First-principles data

Crystal, Space group, System, experimental value, Theory, Remark, Result
ordered RuCl₀.₅Br₂.₅, "Amm2, #38", -, -, LAK, -, average DOS within approximately ±0.4 eV of the Fermi level 0.545 states/eV per atom
Ta₂Se, "P4/nmm, #129", "hafnium-on-tantalum substitution (Hf_Ta) (8-fold site), 1 in 16", -, r2SCAN+rVV10, -, average DOS within approximately ±0.4 eV of the Fermi level 0.453 states/eV per atom
Tl₂O (dithallium oxide), "R3̄m, #166", "2D slab, 4 layers", -, PBE+D3, -, calculated minimum direct band gap 0.837 eV
InBP₂, "P4̄m2, #115", "zinc-on-indium substitution (Zn_In), 1 in 8", -, PBE, -, a-axis length 3.551 Å; average nearest-neighbor distance at the 4-coordinate dopant site 2.367 Å; change in cell volume per atom -2.061 %
beta-Ga2O3, C2/m, "(100) surface, 6.1 Å film", -, PBE, -, surface energy per unit area 0.42 J/m²
Sn3GeSi8, C2, -, -, HSE06@PBE, -, calculated band-gap energy 0.83 eV
ordered Sn₀.₅Si₀.₅C, "R3m, #160", "(112̄0)-oriented surface, 10.0 Å film", -, LDA, -, IP 5.29 eV
Ga2NP, Pmn21, "(100) surface, 3.5 Å film", -, MACE-MPA-0+D3(BJ) (machine-learned potential), -, surface energy per unit area 0.68 J/m²
BaSrSnTiO₆, "F4̄3m, #216", -, -, WC, doubtful, mh* (harmonic average over directions) 1.102 mₑ
TiVO₄, "Cmmm, #65", "(1 0 0)-oriented surface, 9.8 Å film", -, MACE-MPA-0 (machine-learned potential), -, surface energy per unit area 0.48 J/m²
α-elemental iron, -, "(0 0 1)-oriented surface, 9.9 Å film", "work function 4.68 eV (bcc, single crystal, (001) face)", LDA, -, E_vac − EF 3.82 eV
Pd₃P₂S₈ (palladium thiophosphate), "P3̄m1, #164", -, -, LDA, -, effective mass of electrons 0.98 mₑ
ordered Sn₀.₂₅Ge₀.₂₅Si₀.₅O₂, "P3, #143", -, -, PBEsol, -, effective mass of electrons 0.57 mₑ
T2-phase sodium metaniobate, -, -, -, PBE, -, Hill shear modulus 103.6 GPa; Young's modulus E in the Hill approximation 245.6 GPa; elastic stiffness c11 214.2 GPa; elastic stiffness c12 63.20 GPa; elastic stiffness c13 61.29 GPa; elastic stiffness c33 414.8 GPa
Sc₂TiRu₃, "P3̄m1, #164", -, -, r2SCAN, doubtful: it includes the strain energy of another functional's geometry, excess enthalpy over a mechanical mixture of Pm3̄m ScRu and Pm3̄m TiRu 2.765 meV/atom
ordered Ta₀.₅Nb₀.₅SSe, "C2/m, #12", "2D slab, 2 layers", -, LDA, -, average DOS within approximately ±0.2 eV of the Fermi level 0.524 states/eV per atom